formula	system	theory	remark	net spin magnetization summed over all N sites [electrons]	net spin magnetization summed over all O sites [electrons]	net spin magnetization summed over all Zr sites [electrons]
baddeleyite (zirconia)	N_O–N_O, net charge -1, electron spin 1/2, host O sites with 4 bonds to Zr averaging 2.21 Å and 4 averaging 2.21 Å, symmetry close to Ci	HSE	this charge is never the stable one	0.86	0.10	0.04